DFT results

crystal	symmetry	system	method	remark	result
NH2 adsorbed on Si(111), with one Cl on each top Si atom	-	coverage 0.87 per nm², intact	RPBE-D3//r²SCAN+rVV10	not checked against measurements; distant slab atoms move, so it may depend on the cell's size; at best metastable, as a reacted form is lower in r2SCAN+rVV10	electronic adsorption energy ΔE_ads, exothermic negative -0.93 eV
gaseous NH2Br	-	name: bromoamine	binary-encounter-Bethe (BEB) theory on Hartree-Fock orbitals with an ωB97M-V threshold	not checked against measurements	Maxwellian-averaged ionization rate coefficient at an electron temperature of 2 eV 2e-16 m³/s; Maxwellian-averaged ionization rate coefficient at an electron temperature of 3 eV 1.6e-15 m³/s; Maxwellian-averaged ionization rate coefficient at an electron temperature of 5 eV 9.9e-15 m³/s; Maxwellian-averaged ionization rate coefficient at an electron temperature of 10 eV 4.9e-14 m³/s
pristine rhodium (111) substrate	-	surface Rh atom (bonded to 9 Rh, and to N of the adsorbate; 0.2 Å above the adsorbate-free surface's top heavy atom; one of 2 alike) beside the adsorbed product of the step Hf(NMe2)4 → Hf(NMe2)3* + NMe2*, coverage 1.01 per nm²	r²SCAN ΔSCF on r²SCAN+rVV10 geometries	its lab check passed, but had no case like this; the product may have lower forms	Rh 3d5/2 binding energy (referenced to the Fermi level, calibrated to one measured line) 307.04 eV; ΔBE(Rh 3d5/2) vs. the substrate peak -0.18 eV; initial-state contribution to the Rh 3d5/2 core-level shift relative to the substrate peak -0.32 eV; core-hole screening contribution to the Rh 3d5/2 BE shift relative to the substrate signal 0.14 eV
electron-impact ion-pair formation of Lu⁺ and F⁻ from gas-phase LuF	-	-	CCSD(T)//ωB97X-D3(BJ)	not checked against measurements	0 K thermochemical limit for the reaction 9.24 eV
Ni2Al3	P-3m1	Al vacancy, site of multiplicity 2 and symmetry 3m.	r²SCAN + dilute-defect thermodynamics	this method missed its lab check on diffusion in compounds	apparent defect formation energy at 300 °C, stoichiometric composition 3.07 eV; apparent defect formation energy at 300 °C, 0.2 at.% excess Al 3.30 eV; apparent defect formation energy at 300 °C, 0.2 at.% excess Ni 2.69 eV
vacuum-separated HfO2 (100) slab containing 6 cation layers and constructed from the monoclinic structure (space group P21/c)	-	with 4 H2O taken up on each face per 27 Å² cell	r²SCAN on r²SCAN+rVV10 geometries	not checked against measurements	formation energy relative to monoclinic P21/c bulk and gas-phase H2O at 0 K -248.1 meV per cation
bare amorphous InGaZnO4 substrate	-	surface Zn atom (bonded to 3 O, and to N of the adsorbate; 1.6 Å below the adsorbate-free surface's top heavy atom) beside intact adsorbed NH3, coverage 0.86 per nm²	r²SCAN ΔSCF on r²SCAN+rVV10 geometries	its lab check passed, but had no case like this; one small patch, and a learned potential made the glass	ΔBE(Zn 2p3/2) vs. the substrate peak 0.36 eV; initial-state contribution to the Zn 2p3/2 core-level shift relative to the substrate peak 0.18 eV; core-hole screening contribution to the Zn 2p3/2 BE shift relative to the substrate signal 0.18 eV
the gas-phase dissociative ionization e⁻ + IMe → C4H5N2 (SMILES C[N+]1=[C-][N]C=C1) + CH3⁺ + 2 e⁻	-	parent molecule: 1,3-dimethylimidazol-2-ylidene	ωB97M-V//ωB97X-D3(BJ)	-	0 K thermochemical limit for the reaction 13.06 eV
CH3C(CH2)CH3 adsorbed on Ru(10-15)	-	-	detailed balance with unit sticking on r²SCAN+rVV10//rev-vdW-DF2	the same calculation in rev-vdW-DF2 missed its lab check on binding energies	lg(k_des/s⁻¹) at T = 200 °C -5.1; lg(k_des/s⁻¹) at T = 300 °C -1.2; lg(k_des/s⁻¹) at T = 400 °C 1.4
Cu self-adatom at a close-packed step on Cu(100), Ta impurities filling alternate edge positions	-	-	transition-state theory on r²SCAN+rVV10 with PBEsol's prefactor	this method missed its lab check on barriers; the slab's magnetism may be an artefact; the added element's arrangement is assumed; the prefactor is assumed, and may be tenfold off	single-path rate of adatom descent at the step via atomic exchange at 25 °C 1.4e+10 s⁻¹; single-path rate of adatom descent at the step via atomic exchange at 100 °C 4.2e+10 s⁻¹; single-path rate of adatom descent at the step via atomic exchange at 250 °C 1.5e+11 s⁻¹
the gas-phase dissociation WF4Cl⁻ → WF3Cl⁻ + F	-	-	ωB97M-V//ωB97X-D3(BJ)	not checked against measurements	E_diss at 0 K 5.08 eV
reaction CpH* → (Cp)* + H* on Si-terminated IrSi(011) (axes b < a < c)	-	-	harmonic transition-state theory on rev-vdW-DF2	this method missed its lab check on barriers	decadic logarithm of the forward rate coefficient in s⁻¹ at 200 °C 4.5; decadic logarithm of the forward rate coefficient in s⁻¹ at 300 °C 6.1; decadic logarithm of the forward rate coefficient in s⁻¹ at 400 °C 7.2; common logarithm of the rate constant of the back reaction in s⁻¹ per site, at 300 °C and unit coverages 8.1; log10 of the reactive sticking probability at 300 °C 0.0
an N dangling bond (backed by three Ga) near the interface of Al2SiO5 on GaN(0001)	-	1.1 Å into the GaN from interface 2, the N face, (000-1), of GaN against Al2SiO5, total charge 0, reaction: among the atoms of N• + H2, a step that breaks N-H and forms N-H	HISS + transition-state theory with a kT/h prefactor	one path at one site in one model; a more direct path may be much lower; the dangling bond's spin starts on another atom; not checked against measurements	base-10 logarithm of the zero-point-corrected forward rate in s⁻¹ at 125 °C 4.3; base-10 logarithm of the zero-point-corrected forward rate in s⁻¹ at 400 °C 8.1; base-10 logarithm of the reverse rate constant (s⁻¹) including zero-point energy at 125 °C 4.3; base-10 logarithm of the reverse rate constant (s⁻¹) including zero-point energy at 400 °C 8.1
Σ33 (714)[11-2] symmetric tilt grain boundary in bcc W	-	-	PBEsol + Landauer transport	the same calculation in r2SCAN missed its lab check	area-normalized resistance 1.24 fΩ m²; mean electron reflectivity 53.4 %; area-normalized Landauer conductance 0.4306 ×10¹⁵ S/m²
SiCl4 on unpassivated TiN(100)	-	coverage 0.86 per nm², intact	r²SCAN+rVV10	this method missed its lab check; at best metastable, as a reacted form is lower in r2SCAN+rVV10	electronic adsorption energy ΔE_ads, exothermic negative -2.17 eV
clean (0001) surface of cobalt	-	reaction Ru(tmm)(CO)3 → C7H5O3Ru* + H* (by C-H scission; Ru(tmm)(CO)3 = tricarbonyl(trimethylenemethane)ruthenium) at a full inhibitor layer of acetic acid (bound by AcOH → C2H3O2* + ½ H2; 6.8 per nm²), less one molecule per cell,, 1.47 nm² cell, gas at 10 Pa	transition-state theory on optB88-vdW//r²SCAN+rVV10	not checked against measurements; an unconfirmed saddle; the inhibitors move aside, over an unknown barrier; the top may be a constrained point on the way into the layer; with estimated vibrations	activation energy for reaction out of the adsorbed state from the Arrhenius equation at 250 °C 1.58 eV; decadic logarithm of the rate coefficient in s⁻¹ for reaction out of the adsorbed state at 250 °C -3.0; log10 of the reverse rate constant in s⁻¹ at 250 °C 10.7; log10 of the reaction probability per surface collision at 250 °C -13.4
Cl_Si defect 0.5 Å beneath the Si/Ti-terminated (131) surface of C54 TiSi2	-	axes a < b < c, Cl relaxes off the site	rev-vdW-DF2	this method missed its lab check on pure metals; metastable, as the impurity lies lower away from the site	E_f(Cl_Si) vs. HCl(g) − 0.5 H2(g) and solid Si 0.31 eV; segregation energy relative to the equivalent site 4.6 Å below the surface (negative if this site is favored) -1.24 eV
Ir(111) surface with a 1/4 ML (2×2) oxygen overlayer in fcc hollow sites	-	surface Ir atom (bonded to H and 9 Ir; 1.2 Å below the adsorbate-free surface's top heavy atom) beside intact adsorbed SiMe3(NHSiMe3), coverage 0.98 per nm²	RPBE ΔSCF on r²SCAN+rVV10 geometries	its lab check passed, but had no case like this	Ir 4f7/2 binding energy (referenced to the Fermi level, calibrated to one measured line) 60.29 eV; ΔBE(Ir 4f7/2) vs. the substrate peak -0.52 eV
interstitial Ca in a-C:H (36 at.% H)	-	charge +1, mean over cells	PBEsol on r²SCAN geometries	not checked against measurements; the glass is a bond-switching model; charge or spin leaves the guest in some cells	activation barrier for moving 10 Å from the ground-state site 1.78 eV
amorphous SiO2 surface bearing 4.1 OH groups per nm²	-	reaction O-H* + AlMe2(OiPr) → O-AlMe(OiPr)* + CH4 (AlMe2(OiPr) = isopropoxodimethylaluminium), 1.45 nm² cell	r²SCAN+rVV10	one patch of a glass that a learned potential made; the slab has a lower form	d_Al-O (new bond, product state) 1.73 Å
polar o-HfO2 with 6.25% of the cations replaced by Gd and 1.56% of the O sites left vacant as compensation	-	(001) film at 0% biaxial strain, one quasi-random Hf30Gd2O63 cell, single domain, axis 1 the long one and 3 along the polarization as counted from fluorite	r2SCAN	not checked against measurements	piezoelectric tensor component e33 -1.28 C/m²; piezoelectric tensor component e31 -1.67 C/m²; piezoelectric tensor component e32 -1.43 C/m²; piezoelectric tensor component e15 -0.28 C/m²; piezoelectric tensor component e24 0.59 C/m²
extra Mg atom in organosilicate glass (SiCOH) with CH2 as a quarter of its bridges	-	mean over cells' lowest sites	r2SCAN	not checked against measurements; the glass is a bond-switching model	trap level Et − Ev (2+/0) 2.53 eV
Mo	Im-3m	substitutional Ir solute on the Mo site at a coherent (112) twin boundary	r2SCAN	-	QTAIM charge of Ir in the site adjacent to the fault plane -1.36 e; nearest-neighbor distance of Ir on the site nearest the fault plane 2.738 Å; Q_Bader(Ir), far from the fault -1.38 e; distance between Ir and its closest neighboring atom, far from the fault 2.762 Å; relaxation volume Ω_rel in the bulk-like region distant from the fault -1.3 Å^3
HfZrO4	Pc	Al_Zr-V_O associate, polar orthorhombic phase, Hf and Zr in alternate (001) planes, charge +1, on the O site with 2 Zr at 2.04 to 2.16 Å and 1 Hf at 2.13 Å, atom: Al with 5 O at 1.82 to 1.95 Å, part of the defect	r²SCAN ΔSCF	such values missed their lab check, which had only other elements	Al 2p core-level shift with respect to Al_Hf in the -1 charge state 0.19 eV; Al 2p initial-state CLS vs. Al_Hf (q = -1) 0.17 eV; final-state relaxation contribution to the Al 2p BE shift (reference: Al on the Hf sublattice at charge -1) 0.02 eV
gas-phase reaction AlH3(NEtMe2) + HF → AlH2F(NEtMe2) + H2	-	-	PBE0-D3(BJ)	-	ΔH_rxn at 298 K -173.2 kJ/mol; molar reaction entropy Δ_rS_m at 298 K and 1 bar -25 J/(mol K)
amorphous Al2O3 with 7.2 OH per nm²	-	reaction C8H17S* + H* → OctSH at a full inhibitor layer of 1-octanethiol (bound by OctSH + OH* → C8H17S* + H2O; 4.5 per nm²), 1.11 nm² cell	transition-state theory on r²SCAN+rVV10	this method missed its lab check on layers' densities and losses; one patch of a glass that a learned potential made; the loss may only thin the layer; the saddle may be that of another motion; the slab has a lower form	log₁₀ of the net reaction rate per surface site (s⁻¹) at 150 °C, side reactions ignored -0.3; log₁₀ of the net reaction rate per surface site (s⁻¹) at 250 °C, side reactions ignored 2.4; log₁₀ of the net reaction rate per surface site (s⁻¹) at 350 °C, side reactions ignored 4.2; log₁₀ of the net reaction rate per surface site (s⁻¹) at 450 °C, side reactions ignored 5.5
unsaturated Si bond (backing atoms Ge, Ge, O) in the vicinity of the boundary between HfO2/SiO2 and Si0.75Ge0.25(001) constrained to the Si in-plane lattice parameter	-	0.4 Å into the Si0.75Ge0.25 from interface 4, the lower (001) face of Si0.75Ge0.25 against SiO2, total charge 0, reaction: Si-H + HF → Si-F + H2	RPBE	one path at one site in one model; not checked against measurements	forward energy barrier 1.68 eV
gaseous TiCl2(OH)2	-	name: dichlorodihydroxotitanium	PBE0-D3(BJ)//ωB97X-D3(BJ)	not checked against measurements	VIE 10.97 eV; adiabatic ionization energy 10.39 eV; EA_vert 1.07 eV; EA_ad 1.79 eV; VDE of the anion 2.44 eV
amorphous In-Zn oxide (In:Zn = 1:3)	-	O atom (bonded to 3 In and 1 Zn at 2.07 to 2.24 Å), defect-free, quenched sample 1	r²SCAN with semicore states	such values missed their lab check; a learned potential made the glass	¹⁷O quadrupolar coupling constant C_Q 4.30 MHz
Al3Sc	Pm-3m	point defect Ar_i, Ar takes a site of Al and pushes that atom out, under 1 bar of Ar, if no compound forms	r2SCAN	not checked against measurements; the small cell strains the interstitial, raising its energy	log10 of the equilibrium concentration of dissolved Ar in atoms per host atom at 100 °C -113.8; log10 of the equilibrium concentration of dissolved Ar in atoms per host atom at 400 °C -65.7; log10 of the equilibrium concentration of dissolved Ar in atoms per host atom at 800 °C -43.4
oxygen vacancy near the a-Al2O3/a-SiO2 interface	-	3.1 Å into the amorphous SiO2 from interface 1, at a site bonded to 2 Si	HISS	one site in one model; shallow levels aren't counted; includes a wider rearrangement of the stack	stable charge state at the VBM of amorphous Al2O3 2 e; most stable charge state when EF lies at the CBM of a-Al2O3 0.00 e
ZrO2:La,F (P21/c monoclinic) with 3.12% cation-site La and 1.56% anion-site F	-	stress-free, one quasi-random Zr31LaO63F cell	r2SCAN	-	average clamped static dielectric constant 20.4; smallest principal component of the clamped static dielectric tensor 17.1; ε2^S (static, ε1^S ≤ ε2^S ≤ ε3^S, principal values) 21.1; largest eigenvalue of the static dielectric tensor at fixed strain 23.1